Calculated properties

formula, space group, case, functional, remark, result
NbC (niobium carbide), Fm-3m, "in shear on (110) along [1-10], other stresses relaxed", DFT (r2SCAN), past the first instability in r2SCAN, "lowest phonon frequency at 10.5% shear strain (small-supercell wavevectors, translational modes excluded, negative if imaginary) -1.52 THz; lowest phonon frequency at 17.5% shear strain (small-supercell wavevectors, translational modes excluded, negative if imaginary) -5.56 THz"
GaP (gallium phosphide), P63mc, "wurtzite structure, in tension along [0001], other stresses relaxed", DFT (r2SCAN), -, "min. phonon freq. (12.5% tensile strain, small-supercell q-points, excl. Γ acoustic modes, imaginary if < 0) 2.03 THz"